beta-MoGe₂ (space group I4/mmm), Pb atom occupying a Mo lattice site (Pb_Mo), substituted fraction x = 1/9 by r2SCAN meta-GGA → cell length a 3.383 Å, c-axis lattice parameter 8.340 Å, average nearest-neighbor distance at the 10-coordinate dopant site 2.891 Å, relative change in mean atomic volume 5.770 %
Cu3Au-type VPt₃, Lu atom occupying a vanadium lattice site (Lu_V), substituted fraction x = 1/8 by HSE06 hybrid DFT → substitution energy -1.10 eV
(100)-oriented tetragonal PrRu₂P₂ surface (space group I4/mmm), thickness t = 6.0 Å by PET-OMat-S (machine-learned potential) → surface energy γ 1.62 J/m²
monoclinic Sb₂OSSe (space group C2/m), 2D sheet, number of layers: 1 by GW (G0W0@r2SCAN) → computed direct band gap 3.310 eV